First-principles data

When α-As2BaZn2 is calculated with r²SCAN, the Zn rms displacement ⟨u²⟩^(1/2) per Cartesian component at 0 K is 4.8 pm, the Zn rms displacement ⟨u²⟩^(1/2) per Cartesian component at 300 K is 10.6 pm, the As rms displacement ⟨u²⟩^(1/2) per Cartesian component at 0 K is 4.2 pm, the As rms displacement ⟨u²⟩^(1/2) per Cartesian component at 300 K is 9.1 pm, the Ba rms displacement ⟨u²⟩^(1/2) per Cartesian component at 0 K is 4.1 pm and the Ba rms displacement ⟨u²⟩^(1/2) per Cartesian component at 300 K is 10.6 pm.

We ran HSE06 + SOC on electrons in the conduction band of AsPSnZn [R3m, #160] and found that its maximum S²σ/τ at 300 K for abs(S) ≥ 100 μV/K is 1.1 ×10¹⁰ W/(m K² s).

When p-type conduction in CuHoPb [P6_3mc, #186] is calculated with HSE06, the Seebeck coefficient at 900 K and a carrier concentration of 1e+18 cm⁻³ is -26 μV/K, the Seebeck coefficient at 900 K and a carrier concentration of 1e+19 cm⁻³ is -26 μV/K, the Seebeck coefficient at 900 K and a carrier concentration of 1e+20 cm⁻³ is -25 μV/K and the Seebeck coefficient at 900 K and a carrier concentration of 1e+21 cm⁻³ is 5 μV/K.

We ran r²SCAN on B4S7Sr [Pmn2_1, #31] and found that its position of the strongest Raman peak is 353 cm-1, its area % of the strongest Raman peak is 12, its Raman scattering efficiency of the most intense mode is 140 ×10⁻⁹ per cm per sr, its total Raman scattering efficiency is 1100 ×10⁻⁹ per cm per sr and its average electronic dielectric constant is 5.92.

When KO12P4Sm [C2/c, #15] is calculated with r²SCAN, the vib. free energy (50 K) is 94 meV/atom, the vib. free energy (100 K) is 92 meV/atom, the vib. free energy (200 K) is 83 meV/atom, the vib. free energy (298 K) is 68 meV/atom, the vib. free energy (600 K) is -9 meV/atom and the vib. free energy (1000 K) is -162 meV/atom.

When p-type conduction in D023 Al3Hf is calculated with r2SCAN + SOC (remark: The undoped crystal's own electrons and holes change the coefficient by 10 μV/K or more up to 10²¹ per cm³ at 300 K, up to 10²¹ at 600 K and up to 10²¹ at 900 K, and the second set's often at heavier doping and lower temperature too. Those values, of which some even have their sign reversed, hang on the overlap, and on giving electrons and holes the same relaxation time), the Seebeck coefficient at 300 K and a carrier concentration of 1e+18 cm⁻³ is 1 μV/K, the Seebeck coefficient at 300 K and a carrier concentration of 1e+19 cm⁻³ is 1 μV/K, the Seebeck coefficient at 300 K and a carrier concentration of 1e+20 cm⁻³ is 1 μV/K and the Seebeck coefficient at 300 K and a carrier concentration of 1e+21 cm⁻³ is -1 μV/K.

We ran r2SCAN+rVV10 on As2Ba2Mg [Cmc2_1, #36] (600 K) and found that its cubic-to-harmonic force ratio in percent at classical thermal displacements is 25, its % of heat-carrying phonon scattering from 4ph processes is 9 and its tunnelling contribution as a percentage of thermal conductivity is 11.

When O2SScY [P4mm, #99] (300 K) is calculated with r²SCAN, the lattice thermal conductivity along the a axis is 16 W m-1 K-1, the LTC along the b-axis is 16 W m-1 K-1 and the phonon thermal conductivity parallel to c is 10 W m-1 K-1.

We ran r2SCAN + SOC on p-type conduction in Al2As3Ga [Cc, #9] and found that its Seebeck coefficient at 900 K and a carrier concentration of 1e+18 cm⁻³ is 666 μV/K, its Seebeck coefficient at 900 K and a carrier concentration of 1e+19 cm⁻³ is 468 μV/K, its Seebeck coefficient at 900 K and a carrier concentration of 1e+20 cm⁻³ is 278 μV/K and its Seebeck coefficient at 900 K and a carrier concentration of 1e+21 cm⁻³ is 123 μV/K.

We ran r2SCAN + SOC on electrons in the conduction band of C8H16Au2N8Zn [C2/m, #12] and found that its Seebeck coefficient at 300 K and a carrier concentration of 1e+18 cm⁻³ is -548 μV/K, its Seebeck coefficient at 300 K and a carrier concentration of 1e+19 cm⁻³ is -351 μV/K, its Seebeck coefficient at 300 K and a carrier concentration of 1e+20 cm⁻³ is -170 μV/K and its Seebeck coefficient at 300 K and a carrier concentration of 1e+21 cm⁻³ is -16 μV/K.

We ran r²SCAN on BaMgB2O5 [P21/c] (at 300 K) and found that its lattice thermal conductivity along the a axis is 1.5 W m-1 K-1, its LTC along the b-axis is 2.2 W m-1 K-1 and its phonon thermal conductivity parallel to c is 1.7 W m-1 K-1.

When Cd2HgO3 [R-3m, #166] is calculated with r²SCAN (remark: without LO-TO splitting), the highest-frequency Γ mode without LO–TO splitting is 659 cm-1.